[rev-vdW-DF2] *SiH2I2 → *SiHI2 + *H over Mo(111) (remark: not checked against measurements): reaction energy (each species adsorbed separately) = -2.27 eV
[optB88-vdW//rev-vdW-DF2] CH3OH(ads) → CH3(ads) + OH(ads) on NiSi(010) (Ni–Si termination, axis order b < a < c) (remark: not checked against measurements): reaction energy (each species adsorbed separately) = -1.78 eV
[r²SCAN+rVV10//rev-vdW-DF2] *CH2CHCC → *CHCHCC + *H over Ru(10-15) (remark: not checked against measurements): reaction energy (each species adsorbed separately) = -0.05 eV
[rev-vdW-DF2] surface dissociation step CNH2* + * → CNH* + H* on Al/Co-terminated CoAl(110) (remark: not checked against measurements): reaction energy (each species adsorbed separately) = 0.01 eV
[rev-vdW-DF2//r²SCAN+rVV10] amorphous SiO2 with 4.1 OH per nm², reaction [C2H3O2]* + Ru(cymene)(chd) → [C2H3O2]Ru(cymene)* + chd (Ru(cymene)(chd) = (1,3-cyclohexadiene)(p-cymene)ruthenium) at a full inhibitor layer of acetic acid (bound by AcOH + OH* → C2H3O2* + H2O; 3.4 per nm²), less one molecule per cell,, 1.45 nm² cell (remark: not checked against measurements; one patch of a glass that a learned potential made; the slab has a lower form): reaction energy (from the separated reactants to the separated products) = 1.59 eV
[RPBE//rev-vdW-DF2] reaction H2* + O* → OH* + H* on Mo/Si-terminated tetragonal MoSi2(110) (remark: not checked against measurements): reaction energy (each species adsorbed separately) = 0.48 eV
[RPBE//r²SCAN+rVV10] O-covered TiN(111) (1 ML O in the sites the next N layer would occupy), 1/3 of the O carrying H, reaction O-H* + HfCl4 → O-HfCl3* + HCl, 0.93 nm² surface unit cell (remark: not checked against measurements; other bonds change too): reaction energy (from the separated reactants to the adsorbed products) = 0.04 eV, reaction energy (from the separated reactants to the separated products) = -0.08 eV, desorption energy of the gaseous product = -0.12 eV
[ωB97M-V//r²SCAN+rVV10] Si(110) at 1 ML H coverage (one H on every top-layer Si), reaction Si-H* + SiHCl3 → Si-Cl* + SiH2Cl2, 1.25 nm² surface unit cell (remark: not checked against measurements): reaction energy (from the separated reactants to the adsorbed products) = -0.34 eV, reaction energy (from the separated reactants to the separated products) = 0.00 eV, desorption energy of the gaseous product = 0.34 eV
[rev-vdW-DF2 on r²SCAN+rVV10 geometries] HfAl2O5 in the amorphous state, reaction Hf-O + H2O → Hf-OH + H-O of one molecule with one Hf-O bond, at one representative 2.23 Å Hf–O bond, attacked Hf coordinated by 5 O, leaving O by 1 Al and 2 Hf at 100° and 140° to that bond (remark: the same calculation in r2SCAN+rVV10 missed its lab check on reaction energies; a learned potential made the glass; other bonds change too; the search is unsure in glasses with a metal; the molecule falls apart with no barrier): reaction energy (from the free gas and the empty glass, negative if favourable) = 0.37 eV
[rev-vdW-DF2] reaction Ru(acac)2* → Ru(CH3C(O)CC(CH3)O)(acac)* + H* on Ru/Si-terminated CsCl-type RuSi(110), acac: acetylacetonate (remark: this method puts whole depositions too far uphill): reaction energy (each species adsorbed separately) = 0.18 eV
[r²SCAN+rVV10//rev-vdW-DF2] surface step HCOOH* + F* → HCOO* + HF* on the (110) face of tungsten (remark: not checked against measurements): reaction energy (each species adsorbed separately) = 0.57 eV
[optB88-vdW//rev-vdW-DF2] SiH2OC(CH3)(CHC(CH3)(O))* → acac* + SiH2* on Rh(211), acac: acetylacetonate (remark: not checked against measurements): reaction energy (each species adsorbed separately) = 0.02 eV